Compound, Symmetry, Method, Result
Ba12Pt5P, C2/m, r2SCAN+rVV10, ρλ along the worst axis 73.0 ×10⁻¹⁶ Ω m²
SrZn2GaGe, Imm2, r²SCAN, ρλ along the worst axis 52.4 ×10⁻¹⁶ Ω m²
SrY₃Al₈, R3m, r²SCAN, ρλ along the worst axis 19.8 ×10⁻¹⁶ Ω m²
YbNi₂P₂, I4/mmm, r²SCAN, ρλ along the worst axis 13.5 ×10⁻¹⁶ Ω m²
m-Co₄Al₁₃, C2/m, r²SCAN, ρλ along the worst axis 39.3 ×10⁻¹⁶ Ω m²
Ti₄Fe₃Ni, Pmmm, r²SCAN, ρλ along the worst axis 13.5 ×10⁻¹⁶ Ω m²; current spin polarisation P 51 %
Sc₃Pd₂CuIn₃, P6̄2m, r²SCAN, ρλ along the worst axis 35.1 ×10⁻¹⁶ Ω m²
LaYNi2P2, P-3m1, r²SCAN, ρλ along the worst axis 50.1 ×10⁻¹⁶ Ω m²
La₅RuGa₂, Pbam, r²SCAN, ρλ along the worst axis 30.8 ×10⁻¹⁶ Ω m²
Sr₃PdAs₄, Immm, r2SCAN+rVV10, ρλ along the worst axis 199 ×10⁻¹⁶ Ω m²
ScPdSi, Pnma, r²SCAN, ρλ along the worst axis 35.5 ×10⁻¹⁶ Ω m²
CaNiAs, P6₃/mmc, r²SCAN, ρλ along the worst axis 50.2 ×10⁻¹⁶ Ω m²; current spin polarisation P -11 %